Calculated properties

* hydroxyl-covered monoclinic ZrO2(-111) with a bridging OH density of 4.5 × 10¹⁴ cm⁻², surface Zr atom (bonded to 6 O, and to N of the adsorbate; 1.5 Å below the adsorbate-free surface's top heavy atom; one of 2 alike) beside the adsorbed product of the step O-H* + Ti(NMe2)4 → O-Ti(NMe2)3* + HNMe2, adsorbate coverage of 0.75 per nm²: HSE06 ΔSCF on r2SCAN+rVV10 geometries (remark: its lab check passed, but had no case like this; its calibration, in a metal, may not carry over; the product may have lower forms; less sure for a transition metal in a compound) Zr 3d5/2 binding energy (referenced to the vacuum level of the adsorbate-free surface, calibrated to one measured line) 186.02 eV